At the r2SCAN level, BaPdP [P213] shows an elastic constant C11 of 95.3 GPa, an elastic constant C12 of 61.5 GPa and an elastic constant C44 of 35.3 GPa.

According to HSE06, (NH4)2SnF6 [P-3m1] has a theoretical band-gap energy of 7.8 eV.

According to r2SCAN, Y4Fe2Ga5 [P2/m] has a volume of 21 Å³ per atom.

At the r²SCAN+rVV10 level, Ba2Pd4AgBi3 [P-4m2] shows a Ba 5p electron count per atom (filled states) of 6.0, a barium 5p band centre (filled states only, Fermi level at zero) of -13.57 eV, a Pd 4d electron count per atom (filled states) of 9.5, a palladium 4d band centre (filled states only, Fermi level at zero) of -2.80 eV, an Ag 4d electron count per atom (filled states) of 9.9 and a silver 4d band centre (filled states only, Fermi level at zero) of -4.52 eV.

According to r²SCAN+rVV10, CaY6Se8 [Fm-3m] has a volume of 25 Å³ per atom.

At the r²SCAN+rVV10 level, BaAu2GeTe2S2 [C2] shows a valence-band separation Ev1 − Ev2 of 0.70 eV.

At the r2SCAN level, ordered Cs0.5Na0.5ClO4 [R-3m] shows a heat of formation of -0.7 eV per atom.

According to r2SCAN, RaPbZrTiO6 [P4mm] has a nearest-neighbour Ti–O distance of 1.78 angstrom, a nearest-neighbour Zr–O distance of 1.97 angstrom, a nearest-neighbour Pb–O distance of 2.55 angstrom and a nearest-neighbour Ra–O distance of 2.81 angstrom.